## Ti₂Sn₂F₁₅ (001) (No. 1)
r2SCAN+U+rVV10 results
surface energy γ: 0.09 J m⁻²

## (SF₆)(F₂) (No. 148), (011̄8)-oriented surface
r2SCAN+rVV10 results
surface energy γ: 0.06 J m⁻²

## Na₂Zn₃O₄ (100) (No. 15)
r²SCAN results
surface energy γ: 0.88 J m⁻²

## (CS2)(S12) (R-3m), (01-11) surface
r2SCAN+rVV10 results
surface energy γ: 0.15 J m⁻²

## Mo2Be3Si (P4332), (211) surface
r²SCAN results
surface energy γ: 2.68 J m⁻²

## HfNi₃Cu₂ (011̄5) (No. 160), non-spin-polarized
r²SCAN results
surface energy γ: 2.27 J m⁻²

## InGaS3 (P31c), (10-10) surface
r2SCAN+rVV10 results
surface energy γ: 0.64 J m⁻²

## Ni₃Al₂Si₃ (103) (No. 59), non-spin-polarized
r²SCAN results
surface energy γ: 1.61 J m⁻²

## Mg₁₅BeSi₁₆As₂₄P₈ (11̄0) (No. 1)
r²SCAN results
surface energy γ: 0.79 J m⁻²

## In3GaO6 (R3), (10-14) surface
r²SCAN results
remark: may be polar
surface energy γ: 1.49 J m⁻²

## LaPtCu₄ (111) (No. 216)
r²SCAN results
surface energy γ: 1.24 J m⁻²

## NaSrPd₆Si (110) (No. 216)
r²SCAN results
surface energy γ: 1.25 J m⁻²

## HfTa2Ir2CuInSn2 (Imm2), (021) surface
r²SCAN results
remark: may be polar
surface energy γ: 2.08 J m⁻²

## BaLa2Te4 (I-42d), (100) surface
r2SCAN+rVV10 results
surface energy γ: 0.66 J m⁻²

## Pb₂SF₂ (001) (No. 139)
r2SCAN+rVV10 results
surface energy γ: 0.42 J m⁻²

## YZn₃P₃ (202̄1) (No. 194)
r²SCAN results
remark: may be polar
surface energy γ: 0.84 J m⁻²

## hexagonal Laves phase YRu₂ (0001)
r²SCAN results
surface energy γ: 1.93 J m⁻²

## Zr₂CO (110) (No. 123)
r²SCAN results
surface energy γ: 1.40 J m⁻²

## La12AgTa3O28 (P2/m), (001) surface
r²SCAN results
surface energy γ: 0.97 J m⁻²

## MnCH₃PO₃·H₂O (010) (No. 31)
r2SCAN+U+rVV10 results
surface energy γ: 0.08 J m⁻²

## Gd₃Si₆N₁₁ (111) (No. 100)
r²SCAN results
surface energy γ: 1.91 J m⁻²

## ScTa₃N₄ (011̄3) (No. 164)
r²SCAN results
surface energy γ: 2.01 J m⁻²

## ditantalum nitride (0001) (No. 164)
r²SCAN results
surface energy γ: 2.35 J m⁻²

## HfTa2Co2CuInSn2 (P3m1), (0001) surface, no spin
r²SCAN results
remark: may be polar
surface energy γ: 1.97 J m⁻²

## Ni₃PtN (310) (No. 221)
r²SCAN results
surface energy γ: 1.95 J m⁻²

## Y3S4 (I4/mmm), (001) surface
r²SCAN results
surface energy γ: 0.69 J m⁻²

## Cu₂BeSiTe₄ (110) (No. 7)
r²SCAN results
surface energy γ: 0.29 J m⁻²

## ScHfVMo₃C₆ (112̄3) (No. 188)
r²SCAN results
surface energy γ: 2.55 J m⁻²

## Nb3Sb (Pm-3n), (211) surface
r²SCAN results
surface energy γ: 2.06 J m⁻²

## ZrGa2-type TiAl₂ (511)
r²SCAN results
surface energy γ: 1.85 J m⁻²

## Sc₄RuCl₆ (110) (No. 55)
r2SCAN+rVV10 results
surface energy γ: 0.21 J m⁻²

## CaLaGe₃ (010) (No. 63)
r²SCAN results
surface energy γ: 0.51 J m⁻²